{"compound": "ordered InSe₀.₅S₀.₅", "space_group": "P2/m, monoclinic", "method": "HSE03+SOC", "calculated band gap [eV]": 1.02}
{"compound": "PdGeBi", "space_group": "C2/m, monoclinic", "method": "HSE06 hybrid DFT", "calculated band gap [eV]": 0.00}
{"compound": "Ba₂CaTi₃F₁₈", "space_group": "Immm, orthorhombic", "method": "vdW-DF-cx", "calculated band gap [eV]": 4.62}
{"compound": "Co₂Ag₃Al₃", "space_group": "Cm, monoclinic", "method": "HSE03", "calculated band gap [eV]": 0.00}
{"compound": "AlGaSb2O8", "space_group": "P2", "method": "DD-r2SCANH", "calculated band gap [eV]": 4.58}
{"compound": "lithium antimonate", "space_group": "R-3c, rhombohedral", "system": "(11-20) surface, 5.2 Å film", "method": "HISS", "calculated band gap [eV]": 4.13}
{"compound": "RbHgBr₃", "space_group": "C2/m, monoclinic", "system": "(001) surface, 20.4 Å film", "method": "N12-SX", "calculated band gap [eV]": 3.43}
{"compound": "TaNb₆Mo₂", "space_group": "C2/m, monoclinic", "method": "HSEsol", "calculated band gap [eV]": 0.00}
{"compound": "Hf₅Co₄Zn", "space_group": "P4/mmm, tetragonal", "system": "(110) surface, 6.7 Å film", "method": "HSE06 hybrid DFT", "calculated band gap [eV]": 0.00}
{"compound": "Fe3Co2Pt", "space_group": "P-3m1", "method": "HSE06 hybrid DFT", "calculated band gap [eV]": 0.00}
{"compound": "RbNbS₃", "space_group": "Cmc2₁, orthorhombic", "system": "(110) surface, 12.2 Å film", "method": "GAM", "remark": "doubtful: the cells may differ in a second way, such as a distortion that only some of them made, so their differences needn't come from the stated change", "calculated band gap [eV]": 0.45}
{"compound": "Mg₃HfAu₄", "space_group": "P4/mmm, tetragonal", "system": "(110) surface, 6.9 Å film", "method": "HSE06 hybrid DFT", "calculated band gap [eV]": 0.00}